Simulation summary

1. ZrTiGe2Si2 (space group P2), biaxially strained by +0.5% in the (001) plane: DFT-LDA electronic DOS in a window of about ±0.4 eV centered on the Fermi energy 0.378 states/eV per atom
2. Si8Ge7C (space group F-43m): RPBE electronic DOS in a window of about ±0.4 eV centered on the Fermi energy 0.089 states/eV per atom
3. HfReS2Se2 (space group P3m1), in the unit cell of MoReS2Se2: DFT (PBE) electronic DOS in a window of about ±0.4 eV centered on the Fermi energy 0.737 states/eV per atom
4. K4Bi3 (space group Cmcm): DFT (PBE) electronic DOS in a window of about ±0.4 eV centered on the Fermi energy 0.401 states/eV per atom
5. TiMoN (space group Imma): DFT (PBEsol) electronic DOS in a window of about ±0.4 eV centered on the Fermi energy 0.575 states/eV per atom
6. FeNi2O4 (space group Fd-3m), biaxially strained by -0.75% in the (001) plane: revPBE (remark: doubtful) electronic DOS in a window of about ±0.4 eV centered on the Fermi energy 0.753 states/eV per atom
7. CoPdNi2Si8 (space group Cm), +0.8% biaxial strain in the (010) plane: DFT (PBEsol) electronic DOS in a window of about ±0.4 eV centered on the Fermi energy 0.228 states/eV per atom, E(ε) − E(0) 1.345 meV/atom, average in-plane stress (σ_xx + σ_yy)/2 (tensile > 0) 2.078 GPa
8. SnPt3SSe7 (space group P3m1), biaxially strained by +2.4% in the (0001) plane: DFT (PBE) electronic DOS in a window of about ±0.4 eV centered on the Fermi energy 0.232 states/eV per atom
9. MnFeNi2 (space group Pmm2), under uniaxial strain of -1.2% in the [100] direction: DFT (PBEsol) electronic DOS in a window of about ±0.4 eV centered on the Fermi energy 1.194 states/eV per atom, spin polarization near E_F 16.08 %, maximum spin magnetic moment on a single atom 2.417 μ_B, E(ε) − E(0) 1.794 meV/atom, uniaxial stress (tension positive) -4.102 GPa
10. ordered W0.75Mo0.25Si2 (space group C2/m), under uniaxial strain of -0.75% in the [010] direction: DFT (PBE) electronic DOS in a window of about ±0.4 eV centered on the Fermi energy 0.131 states/eV per atom
11. SbAs (space group P2/m): DFT (PBEsol) electronic DOS in a window of about ±0.4 eV centered on the Fermi energy 0.220 states/eV per atom, relative energy vs. R3m ordering 34.86 meV/atom
12. Hf2Ti5IrSi8 (space group Pm), +3.6% (010) biaxial strain, out-of-plane dimension fixed: DFT (PBE) electronic DOS in a window of about ±0.4 eV centered on the Fermi energy 0.530 states/eV per atom